Calculated properties

Formula; Symmetry; System; Method; Remark; Result
additional iridium atom in the amorphous Zn2SiO4 matrix; -; lowest-energy site per supercell, averaged over supercells; r2SCAN+rVV10 on r2SCAN geometries; "not checked against measurements; a learned potential made the glass"; "(3+/2+) thermodynamic transition level above the valence band edge 0.78 eV; (2+/1+) thermodynamic transition level above the valence band edge 1.39 eV; (1+/1−) thermodynamic transition level above the valence band edge 2.36 eV"
2H-MoS2; #194; molybdenum-site nickel; DD-RSH-CAM; "less sure for a partly filled d or f shell; a lower state may be missing; this method missed its lab check"; "(0/1−) thermodynamic transition level above the valence band edge 0.36 eV; (0/1−) thermodynamic transition level below the conduction band edge 1.02 eV"
wurtzite AlN; P63mc; Si on Al's site next to Zr on Al's site, in its lowest form at each charge; r²SCAN; not checked against measurements; "(1+/0) thermodynamic transition level above the valence band edge 4.11 eV; shift per unit pressure of the (+1/0) defect level measured from the valence band edge, E_T − E_V 6 meV/GPa; pressure coefficient of the depth of the (+1/0) charge transition level below the conduction band edge 36 meV/GPa"
ordered Ga0.5Al0.5Sb; #115; antimony-site sulfur, ordered phase of the alloy; HSE06; "spin-orbit coupling matters here, and is left out; a less sure level; may be too deep; this method missed its lab check"; "(1+/0) thermodynamic transition level above the valence band edge 1.06 eV; (1+/0) thermodynamic transition level below the conduction band edge 0.04 eV"
ordered Hf0.5Zr0.5O2; #2; oxygen-site arsenic, ordered alloy, Wyckoff position 2i with 1 Hf, 2 Zr and 1 O neighbors at an average distance of 2.20 Å; G0W0@r2SCAN + r2SCAN relaxation energies; "a charge may not be stable; the host's gap may be too narrow; not converged with the cell's size; not checked against measurements"; "(3+/2+) thermodynamic transition level above the valence band edge 2.88 eV; (2+/1+) thermodynamic transition level above the valence band edge 2.80 eV"
tetragonal SrTiO3; #140; titanium vacancy, total magnetization (μB): 0 for q = -2, 1 for q = -3, metastable minimum for q = -2; HISS; "one charge is never the lowest (negative U); depends on the cell's size; may include a distortion of the host itself; this method missed its lab check"; "(2−/3−) thermodynamic transition level above the valence band edge 1.99 eV; (2−/3−) thermodynamic transition level below the conduction band edge 2.07 eV"
diamond cubic Si; Fd-3m; Sn on Si's site next to Zn on Si's site, in its lowest form at each charge; HSE06; -; "(1−/2−) thermodynamic transition level above the valence band edge 0.94 eV; shift per unit pressure of the (-1/-2) defect level measured from the valence band edge, E_T − E_V 0 meV/GPa; pressure coefficient of the depth of the (-1/-2) charge transition level below the conduction band edge -18 meV/GPa"
an extra Ti atom in silicon-rich hydrogenated amorphous silicon nitride (SiN:H) with 13% H; -; mean over cells' lowest sites; DD-PBE0 on r2SCAN geometries; "not checked against measurements; the glass is a bond-switching model"; "(2+/1+) thermodynamic transition level above the valence band edge 1.10 eV; (1+/0) thermodynamic transition level above the valence band edge 1.81 eV"